Calculated properties

Crystal  System  Theory  Remark  Result
H2O adsorbed on fluorinated monoclinic ZrO2(001), with 7.5 bridging F per nm²  coverage 0.93 per nm², intact  HSE06-D3//r2SCAN+rVV10  not checked against measurements  E_ads (negative for stable adsorption) -1.15 eV
BH₂Br on Mo(110)  -  rev-vdW-DF2  this method missed its lab check; some starts fell apart, so it may be short-lived  adsorption energy (negative values indicate binding) -2.94 eV; formation energy (gas-phase references: BH₃, HBr, H₂) -3.79 eV
atomic Cl adsorbed on Al/Sc-terminated Al3Sc(111) precovered with 13.8 Al per nm²  1.16 nm² cell  optB88-vdW//rev-vdW-DF2  the same calculation in rev-vdW-DF2 missed its lab check on clean surfaces  adsorption energy (negative values indicate binding) -3.66 eV; ΔE_ads relative to the clean surface (positive = weaker adsorption) 0.36 eV
Si₂Cl₆ on clean amorphous InGaZnO₄  coverage 0.86 per nm², intact  r2SCAN+rVV10  not checked against measurements; one small patch, and a learned potential made the glass; at best metastable, as a reacted form is lower in r2SCAN+rVV10  E_ads (negative for stable adsorption) -2.02 eV
RuCp2 adsorbed on Ru(0001) precovered with 1.3 (Cp) per nm²  1.59 nm² cell  r2SCAN+rVV10//rev-vdW-DF2  the same calculation in rev-vdW-DF2 missed its lab check on clean surfaces  adsorption energy (negative values indicate binding) -0.88 eV
HF on the Si-terminated IrSi(011) surface (axes b < a < c)  -  RPBE//rev-vdW-DF2  the same calculation in rev-vdW-DF2 missed its lab check  adsorption energy (negative values indicate binding) -0.13 eV
SiH₄ on clean β-Ga₂O₃(010)  coverage 0.73 per nm², intact  rev-vdW-DF2//r2SCAN+rVV10  not checked against measurements; partly dissociated, with a bond stretched by over 18%; the surface is metastable, as it has a lower form; at best metastable, as a reacted form is lower in r2SCAN+rVV10  E_ads (negative for stable adsorption) -1.18 eV
benzaldehyde adsorbed on amorphous SiO2 with 4.1 F per nm²  coverage 0.69 per nm², intact  r2SCAN+rVV10  not checked against measurements; one small patch, and a learned potential made the glass; the surface is metastable, as it has a lower form  E_ads (negative for stable adsorption) -0.82 eV
aniline adsorbed on chlorinated rutile TiO2(110), with 2.6 terminal Cl and 2.6 bridging Cl per nm²  coverage 0.87 per nm², intact  RPBE-D3//r2SCAN+rVV10  not checked against measurements; depends on the slab's thickness  E_ads (negative for stable adsorption) -1.50 eV
Al(C2H5)3 adsorbed on Al/Ir-terminated IrAl(110)  -  RPBE//rev-vdW-DF2  the same calculation in rev-vdW-DF2 missed its lab check; a bond is so stretched that an adsorbate may be little more than its pieces; some starts fell apart, so it may be short-lived  adsorption energy (negative values indicate binding) -0.58 eV; formation energy, ΔE_form, using solid Al, CH₄ gas and H₂ gas as references 4.38 eV
SiMe3Cl adsorbed on fluorinated rutile SnO2(110), with 4.7 terminal F and 4.7 bridging F per nm²  coverage 0.78 per nm², intact  rev-vdW-DF2//r2SCAN+rVV10  not checked against measurements; depends on the slab's thickness  E_ads (negative for stable adsorption) -0.48 eV
HfCp2Me2 adsorbed on Si(100)-(2×1), with one Cl on each dimer atom  coverage 0.85 per nm², intact  rev-vdW-DF2//r2SCAN+rVV10  not checked against measurements; at best metastable, as a reacted form is lower in r2SCAN+rVV10  E_ads (negative for stable adsorption) -0.46 eV
hexafluorobutadiene adsorbed on β-Si3N4(0001) with 6.0 OH and 6.0 NH per nm²  coverage 0.67 per nm², intact  ωB97M-V//r2SCAN+rVV10  not checked against measurements; the surface is metastable, as it has a lower form  E_ads (negative for stable adsorption) -0.57 eV
AlMe2Cl adsorbed on Si0.5Ge0.5(100)-(2×1), with one Cl on each dimer atom  coverage 0.82 per nm², intact  r2SCAN+rVV10  not checked against measurements; one random arrangement of the alloy; counts from the monomer, though the vapour can be largely dimers; at best metastable, as a reacted form is lower in r2SCAN+rVV10  E_ads (negative for stable adsorption) -0.52 eV
SiMe3Cl adsorbed on bare GaAs(110)  coverage 0.74 per nm², intact  HSE06-D3//r2SCAN+rVV10  the same calculation in r2SCAN+rVV10 missed its lab check  E_ads (negative for stable adsorption) -0.78 eV
Sb(OEt)3 adsorbed on hydroxylated α-Al2O3(0001), with 15.3 bridging OH per nm²  coverage 0.73 per nm², intact  ωB97M-V//r2SCAN+rVV10  not checked against measurements  E_ads (negative for stable adsorption) -1.40 eV
MoO₂Cl₂ adsorbed on the clean GaN(10-10) surface  coverage 1.01 per nm², intact  ωB97M-V//r2SCAN+rVV10  not checked against measurements; partly dissociated, with a bond stretched by over 18%; at best metastable, as a reacted form is lower in r2SCAN+rVV10  E_ads (negative for stable adsorption) -3.06 eV
ZrCp(NMe2)3 adsorbed on hydroxylated monoclinic HfO2(-111), with 2.3 terminal OH, 2.3 bridging OH and 2.3 H2O per nm²  coverage 0.76 per nm², intact  r2SCAN+rVV10  not checked against measurements  E_ads (negative for stable adsorption) -1.05 eV
SiHI3 adsorbed on Si-terminated ZrSi2(021) (axes c < a < b)  -  optB88-vdW//rev-vdW-DF2  the same calculation in rev-vdW-DF2 missed its lab check; some starts fell apart, so it may be short-lived  adsorption energy (negative values indicate binding) -0.85 eV; formation energy (gas-phase references: HI, SiH₄, H₂) -2.91 eV
BF₃ adsorbed on a freestanding MoS₂ monolayer with one S vacancy per 16 top-layer S sites  coverage 0.72 per nm², intact  r2SCAN+rVV10  not checked against measurements  E_ads (negative for stable adsorption) -0.26 eV
CH3NCCH2 adsorbed on Si-terminated CoSi2(111)  -  optB88-vdW//rev-vdW-DF2  the same calculation in rev-vdW-DF2 missed its lab check  adsorption energy (negative values indicate binding) -2.29 eV; formation energy (gas-phase references: CH₄, NH₃, H₂) 2.74 eV
Ti(OiPr)4 adsorbed on hydroxylated bixbyite Y2O3(111), with 3.1 bridging OH per nm²  coverage 0.52 per nm², intact  ωB97M-V//r2SCAN+rVV10  not checked against measurements  E_ads (negative for stable adsorption) -3.35 eV
N₂O/h-BN (freestanding monolayer)  coverage 0.74 per nm², intact  HSE06-D3//r2SCAN+rVV10  not checked against measurements  E_ads (negative for stable adsorption) -0.16 eV
Si₂H₆ on clean Ta-terminated θ-TaN(0001)  coverage 1.12 per nm², intact  rev-vdW-DF2  the same calculation in r2SCAN+rVV10 missed its lab check; partly dissociated, with a bond stretched by over 18%; the surface is metastable, as it has a lower form; at best metastable, as a reacted form is lower in r2SCAN+rVV10  E_ads (negative for stable adsorption) -5.23 eV